First-principles data

Task: estimate the DFT (LDA) result for SrHfIr2Al (space group I-4m2).
Answer: mean atomic volume 19.8 Å³/atom

Task: estimate the BEEF-vdW result for ordered BaZn2Al0.5Ga0.5Sn (space group Amm2, No. 38).
Answer: mean atomic volume 25.2 Å³/atom

Task: estimate the MACE-MPA-0 (machine-learned potential) result for KScTe2 (space group P6_3/mmc, No. 194).
Answer: mean atomic volume 33.2 Å³/atom

Task: estimate the DFT (LDA) result for LaYGaAl (space group F-43m, No. 216).
Answer: mean atomic volume 23.7 Å³/atom

Q: What does HISS give for VTiSiC3 (space group P3m1)?
A: The mean atomic volume is 11.3 Å³/atom.

Q: What does r²SCAN+SOC give for HfRu2B2 (space group I4/mmm, No. 139)?
A: The mean atomic volume is 12.0 Å³/atom.

Q: What does vdW-DF2 give for ordered Cd0.5Hg0.5S (space group P3m1, No. 156)?
A: The mean atomic volume is 28.9 Å³/atom.

Q: What does DFT-r2SCAN give for AuCuIn2O4 (space group P-6m2, No. 187) (at 4 gigapascals)?
A: The mean atomic volume is 13.8 Å³/atom.

Q: What does r²SCANh give for Ag2CuTaTe4 (space group P-42m, No. 111)?
A: The mean atomic volume is 31.1 Å³/atom.

Task: estimate the r²SCAN+SOC result for Zr2AuB2 (space group Cmmm, No. 65).
Answer: mean atomic volume 14.2 Å³/atom

Task: estimate the SevenNet-l3i5 (machine-learned potential) result for Ga3B2As5 (space group R3m, No. 160).
Answer: mean atomic volume 19.4 Å³/atom

Task: estimate the HISS result for ordered Mg0.2Hg0.8S0.8Se0.2 (space group R3m, No. 160).
Answer: mean atomic volume 25.5 Å³/atom